DFT results

Within DFT (r2SCAN), Nb<sub>6</sub>BiSb (Pm-3, cubic) is found to have an unscreened Drude plasma frequency ħω_p of 2.30 eV, a lowest plasmon frequency of 19.84 eV, a total solar absorptance of an opaque surface of 40 %, a luminous transmittance T<sub>lum</sub> for a 10 nm thin film of 14 % and a mean ε2 over 800–2500 nm (interband only, no Drude term) of 49. CrHf3S6 (R-3) was studied in DFT (r2SCAN), where its enthalpy of formation equals -1.62 eV atom⁻¹. Within r2SCAN+U, MnSnMoO<sub>6</sub> (P4<sub>2</sub>nm, tetragonal) is found to have a net magnetization of 0.56 μB/atom. Ba<sub>2</sub>CuTaO<sub>6</sub> (Fm-3m, cubic) was studied in DFT (r2SCAN), where its Bader partial charge averaged over Ba sites equals 1.59 e, its Bader partial charge averaged over Cu sites equals 1.47 e, its Bader partial charge averaged over Ta sites equals 2.91 e and its Bader partial charge averaged over O sites equals -1.26 e. Within DFT (r2SCAN), Pt<sub>8</sub>GeSi<sub>2</sub> (C2/m, monoclinic) is found to have an atomic volume of 16.2 Å³ per atom. Within r2SCAN+rVV10, Pd<sub>3</sub>AuBi<sub>6</sub>Sb<sub>2</sub> (R-3, rhombohedral) is found to have a closest Pd–Bi contact distance of 2.76 Å, a closest Pd–Sb contact distance of 2.76 Å and a closest Au–Bi contact distance of 2.84 Å. Within r2SCAN+rVV10, RhAg2Rb3Cl9 (P-3m1, #164) is found to have a Cl 3p orbital occupancy per atom of 5.5 and a centroid of the occupied Cl 3p PDOS (E<sub>F</sub> = 0) of -2.59 eV. Sr<sub>2</sub>AgNpO<sub>6</sub> (C2/m, monoclinic) was studied in DFT (r2SCAN), where its atomic volume equals 15.1 Å³ per atom.